Simulation summary

Crystal	Space group	Functional	Energy of mixing from Rh3CoGa4 and Rh3CuGa4 in the P4/mmm structure [meV/atom]
tetragonal Rh6CoCuGa8	I4/mmm	MACE-MPA-0 (machine-learned potential)	4.819